PBE0-D3(BJ) gives the gas-phase reaction GaMe2(NEtMe) → GaMe2 + NEtMe a d_reactant(Ga-N), leaving ligand of 1.825 Å, a Wiberg-Mayer bond order to the leaving group (total) of 1.00, a reciprocal of the compliance constant of the bond that breaks of 348 N/m, a total Bader charge of the departing ligand in the reactant complex of -0.55 e and a D_e to unrelaxed fragments of 343 kJ/mol.